## thermal ALD of HfN on Hf/N-terminated HfN(100) from Hf(N(CH3)2)4, then (CH3)2NNH2, doses: 10 Pa for 2 s then 100 Pa for 10 s, with 5 s purges
a mean-field microkinetic model on r2SCAN+rVV10//rev-vdW-DF2 (worse than guessing on published processes) results
remark: this model missed its lab check; the model lacks some of a nitride's states, so a lack of growth may be false; growth from the precursor alone may be false; the model has no sink for the precursor's carbon, so any that stays limits growth; saturation is unsure, as dense layers rebuild the surface; no growth of HfN, with solid C favoured; that may be false, as this functional puts deposition too far uphill
net Hf gain per ALD cycle at a substrate temperature of 300 °C: 0.088 atoms/nm²
net N gain per ALD cycle at a substrate temperature of 300 °C: 0.12 atoms/nm²